Simulation summary

When CoGa2S4 [I-4] (spins 120° spiral) is calculated with GGA-PBEsol, the net magnetization is 0.00 μB per atom. When Re6CoNi [#187] is calculated with MACE-MPA-0 (machine-learned potential), the elastic constant C44 is 94.36 GPa, the Poisson's ratio (Hill) is 0.345, the polycrystalline longitudinal sound velocity is 5.130 km/s, the v_t (polycrystal) is 2.494 km/s and the θ_D from elastic constants is 345.6 K.